DFT results

monoclinic Au2Al2SeTe3 (C2, No. 5) was studied in r²SCAN, where its crystallographic density Dx equals 6.608 g/cm3, its mean nearest-neighbor separation equals 2.564 Å, its unit-cell edge length a equals 13.40 Å, its b equals 6.206 Å, its unit-cell parameter c equals 6.172 Å and its β (conventional cell) equals 117.0 degrees. Au8Zn2Mg (C2/m) was studied in GGA-PBEsol, where its crystallographic density Dx equals 15.91 g/cm3, its mean nearest-neighbor separation equals 2.717 Å, its unit-cell edge length a equals 14.46 Å, its b equals 4.019 Å, its unit-cell parameter c equals 6.586 Å and its β (conventional cell) equals 109.3 degrees. trigonal Sc2AuGe3 (P3m1, No. 156) was studied in GGA-PBEsol, where its crystallographic density Dx equals 7.827 g/cm3, its mean nearest-neighbor separation equals 2.692 Å, its unit-cell edge length a equals 4.442 Å, its unit-cell parameter c equals 6.267 Å and its average distance from the Ge site to its first coordination shell equals 2.848 Å. Within r2SCAN+rVV10, monoclinic SnTiSSe3 (Pm, No. 6) is found to have a crystallographic density Dx of 5.054 g/cm3, a mean nearest-neighbor separation of 2.554 Å, a unit-cell edge length a of 6.054 Å, a b of 3.637 Å, a unit-cell parameter c of 6.499 Å and a β (conventional cell) of 90.94 degrees. Within r²SCAN, Ag4Zn2TiGeS8 (C2) is found to have a crystallographic density Dx of 4.513 g/cm3, a mean nearest-neighbor separation of 2.333 Å, a unit-cell edge length a of 8.095 Å, a b of 10.53 Å, a unit-cell parameter c of 8.105 Å and a β (conventional cell) of 90.04 degrees. tetragonal BaV4O6 (P4/mmm, No. 123) was studied in r²SCAN, where its crystallographic density Dx equals 6.032 g/cm3, its mean nearest-neighbor separation equals 2.016 Å, its unit-cell edge length a equals 3.915 Å, its unit-cell parameter c equals 7.850 Å and its average distance from the V site to its first coordination shell equals 1.956 Å. Within HSE06, orthorhombic Li3AgI4 (Amm2, No. 38) is found to have a crystallographic density Dx of 3.920 g/cm3 and a mean nearest-neighbor separation of 2.785 Å. Ba3Zn2Pb2Si2 (Cm) was studied in r²SCAN, where its crystallographic density Dx equals 6.127 g/cm3, its mean nearest-neighbor separation equals 2.844 Å, its unit-cell edge length a equals 12.89 Å, its b equals 4.553 Å, its unit-cell parameter c equals 9.395 Å and its β (conventional cell) equals 94.87 degrees. Within r²SCAN, rhombohedral Sr2ReRhO6 (R-3, No. 148) is found to have a crystallographic density Dx of 7.471 g/cm3, a mean nearest-neighbor separation of 2.078 Å, a unit-cell edge length a of 5.657 Å, a unit-cell parameter c of 13.48 Å and an average nearest-neighbor distance at the 6-coordinate Re site of 1.966 Å. Within HSE06, tetragonal ordered Mg0.5Cd0.5Te (P-4m2, No. 115) is found to have a crystallographic density Dx of 4.718 g/cm3, a mean nearest-neighbor separation of 2.812 Å, a unit-cell edge length a of 4.610 Å, a unit-cell parameter c of 12.98 Å and an average nearest-neighbor distance at the 4-coordinate Te site of 2.819 Å. ZrNi4Sb (F-43m) (+1.2% biaxial strain in the (001) plane) was studied in GGA-PBEsol, where its crystallographic density Dx equals 9.181 g/cm3, its mean nearest-neighbor separation equals 2.542 Å, its minimum first-shell distance around Sb equals 2.805 Å, its first-shell Sb bond distance (max.) equals 2.974 Å and its strain along the (001) plane normal equals -1.551 %. tetragonal SrVAlS4 (P4/nbm, No. 125) was studied in HSE06, where its crystallographic density Dx equals 2.875 g/cm3, its mean nearest-neighbor separation equals 2.393 Å, its unit-cell edge length a equals 7.484 Å, its unit-cell parameter c equals 6.059 Å and its average nearest-neighbor distance at the 4-coordinate V site equals 2.330 Å. tetragonal Ti7Ru (I4/mmm, No. 139) was studied in r²SCAN, where its crystallographic density Dx equals 5.535 g/cm3, its mean nearest-neighbor separation equals 2.716 Å, its unit-cell edge length a equals 4.495 Å, its unit-cell parameter c equals 12.95 Å and its average distance from the Ti site to its first coordination shell equals 2.909 Å. Within GGA-PBEsol, tetragonal ScRuC2 (P4/nmm, No. 129) is found to have a crystallographic density Dx of 6.142 g/cm3, a mean nearest-neighbor separation of 1.768 Å, a unit-cell edge length a of 3.555 Å, a unit-cell parameter c of 7.275 Å and an average nearest-neighbor distance at the 4-coordinate Ru site of 2.122 Å. PbGeSe2 (R-3m) was studied in r²SCAN, where its crystallographic density Dx equals 7.072 g/cm3, its mean nearest-neighbor separation equals 2.927 Å, its unit-cell edge length a equals 4.156 Å, its unit-cell parameter c equals 41.24 Å and its average nearest-neighbor distance at the 6-coordinate Pb site equals 3.054 Å. CdGeAl2O5 (P3m1) was studied in r2SCAN+rVV10, where its crystallographic density Dx equals 5.366 g/cm3, its mean nearest-neighbor separation equals 2.059 Å, its unit-cell edge length a equals 2.986 Å, its unit-cell parameter c equals 12.78 Å and its average nearest-neighbor distance at the 3-coordinate Al site equals 1.834 Å. trigonal potassium hexafluorostannate (P-3m1, No. 164) was studied in r²SCAN, where its crystallographic density Dx equals 3.779 g/cm3, its mean nearest-neighbor separation equals 2.151 Å, its unit-cell edge length a equals 5.859 Å, its unit-cell parameter c equals 4.596 Å and its average nearest-neighbor distance at the 6-coordinate Sn site equals 1.981 Å. Within r²SCAN, TaGe (Cmmm) is found to have a crystallographic density Dx of 10.91 g/cm3, a mean nearest-neighbor separation of 2.596 Å, a unit-cell edge length a of 2.915 Å, a b of 5.100 Å, a unit-cell parameter c of 5.191 Å and an average nearest-neighbor distance at the 4-coordinate Ta site of 2.755 Å. monoclinic La2Fe2CSi2 (C2/m, No. 12) was studied in r²SCAN, where its crystallographic density Dx equals 6.114 g/cm3, its mean nearest-neighbor separation equals 2.195 Å, its unit-cell edge length a equals 10.95 Å, its b equals 3.998 Å, its unit-cell parameter c equals 7.106 Å and its β (conventional cell) equals 126.9 degrees. GeSb2S4 (R3m) was studied in r2SCAN+rVV10, where its crystallographic density Dx equals 4.529 g/cm3, its mean nearest-neighbor separation equals 2.640 Å, its unit-cell edge length a equals 3.835 Å, its unit-cell parameter c equals 38.37 Å and its minimum nearest-neighbour distance for Ge equals 2.502 Å. Within GGA-PBEsol, Fe7InN2 (Fm-3m) (-0.75% biaxial strain in the (001) plane) is found to have a crystallographic density Dx of 8.441 g/cm3, a mean nearest-neighbor separation of 2.024 Å, a minimum first-shell distance around In of 2.639 Å, a first-shell In bond distance (max.) of 2.652 Å and a strain along the (001) plane normal of 0.211 %. Within r²SCAN, monoclinic Cs4CuAuAs2 (C2/m, No. 12) is found to have a crystallographic density Dx of 5.439 g/cm3, a mean nearest-neighbor separation of 3.011 Å, a unit-cell edge length a of 7.792 Å, a b of 11.21 Å, a unit-cell parameter c of 6.588 Å and a β (conventional cell) of 90.80 degrees. rhombohedral KAcCl4 (R-3m, No. 166) was studied in HSE06, where its crystallographic density Dx equals 3.500 g/cm3 and its mean nearest-neighbor separation equals 2.992 Å. Within GGA-PBEsol, cubic PuIn3 (Pm-3m, No. 221) is found to have a crystallographic density Dx of 10.26 g/cm3, a mean nearest-neighbor separation of 3.230 Å, a unit-cell edge length a of 4.568 Å and an average nearest-neighbor distance at the 12-coordinate In site of 3.230 Å. In the lab, it shows a density of 9.9 g/cm³ (partially ordered AuCu3 type, X-ray) and a = 4.607 Å (partially ordered AuCu3 type). cubic Rb2PdH6 (Fm-3m, No. 225) (-0.5% biaxial strain in the (001) plane) was studied in HSE06, where its crystallographic density Dx equals 2.998 g/cm3, its mean nearest-neighbor separation equals 1.944 Å, its minimum first-shell distance around Pd equals 1.624 Å, its first-shell Pd bond distance (max.) equals 1.624 Å and its strain along the (001) plane normal equals 0.394 %. trigonal VZr4S6Se4 (P3m1, No. 156) was studied in rVV10, where its crystallographic density Dx equals 4.396 g/cm3, its mean nearest-neighbor separation equals 2.597 Å, its unit-cell edge length a equals 3.690 Å, its unit-cell parameter c equals 29.60 Å and its average nearest-neighbor distance at the 6-coordinate Zr site equals 2.628 Å. HfTi2S2Se4 (P3m1) was studied in r2SCAN+D3(BJ), where its crystallographic density Dx equals 5.485 g/cm3, its mean nearest-neighbor separation equals 2.530 Å, its unit-cell edge length a equals 3.570 Å, its unit-cell parameter c equals 17.95 Å and its average nearest-neighbor distance at the 6-coordinate Ti site equals 2.530 Å. Within r²SCAN, Cd2GeSe4 (I-4) is found to have a crystallographic density Dx of 5.350 g/cm3, a mean nearest-neighbor separation of 2.463 Å, a unit-cell edge length a of 5.754 Å, a unit-cell parameter c of 11.50 Å and a minimum nearest-neighbour distance for Cd of 2.664 Å. VO2 (Pa-3) was studied in r²SCAN, where its crystallographic density Dx equals 5.054 g/cm3, its mean nearest-neighbor separation equals 1.953 Å, its unit-cell edge length a equals 4.777 Å and its average nearest-neighbor distance at the 6-coordinate V site equals 1.953 Å. Measurements on VO2 (monoclinic, P21/c) find a density of 4.65 g/cm³ (X-ray density). Within HSE06, hexagonal SrHOI (P63mc, No. 186) is found to have a crystallographic density Dx of 4.194 g/cm3, a mean nearest-neighbor separation of 1.899 Å, a unit-cell edge length a of 4.276 Å, a unit-cell parameter c of 11.58 Å and an average nearest-neighbor distance at the 13-coordinate I site of 3.524 Å. Au3Cd2AsO6 (C2/m) was studied in r²SCAN, where its crystallographic density Dx equals 9.695 g/cm3, its mean nearest-neighbor separation equals 1.981 Å, its unit-cell edge length a equals 5.648 Å, its b equals 9.852 Å, its unit-cell parameter c equals 6.400 Å and its β (conventional cell) equals 108.4 degrees. Within GGA-PBEsol, orthorhombic CrAg5 (Cmmm, No. 65) is found to have a crystallographic density Dx of 9.935 g/cm3, a mean nearest-neighbor separation of 2.840 Å, a unit-cell edge length a of 4.054 Å, a b of 12.10 Å, a unit-cell parameter c of 4.030 Å and an average nearest-neighbor distance at the 12-coordinate Ag site of 2.857 Å.